Simulation summary

[r2SCAN+rVV10] monoclinic CuAuBr2Cl2 (C2/c): monolayer E_vac − E_VBM = 6.30 eV, single-layer electron affinity = 5.85 eV, monolayer thickness t (top to bottom atomic plane) = 2.87 Å, interlayer d-spacing of the bulk = 5.98 Å, shortest distance between atoms in adjacent layers = 3.59 Å
[r2SCAN+rVV10] monoclinic thallium selenite (C2/m): monolayer E_vac − E_VBM = 5.46 eV, single-layer electron affinity = 1.69 eV, monolayer thickness t (top to bottom atomic plane) = 5.06 Å, interlayer d-spacing of the bulk = 5.74 Å, shortest distance between atoms in adjacent layers = 2.84 Å
[r2SCAN+rVV10] monoclinic YSbI6 (C2): monolayer E_vac − E_VBM = 6.48 eV, single-layer electron affinity = 3.48 eV, monolayer thickness t (top to bottom atomic plane) = 3.50 Å, interlayer d-spacing of the bulk = 6.95 Å, shortest distance between atoms in adjacent layers = 4.24 Å
[r2SCAN+U+rVV10] SnV2Br6 (C2/m): monolayer E_vac − E_VBM = 5.88 eV, single-layer electron affinity = 3.29 eV, monolayer thickness t (top to bottom atomic plane) = 3.32 Å, interlayer d-spacing of the bulk = 6.32 Å, shortest distance between atoms in adjacent layers = 3.68 Å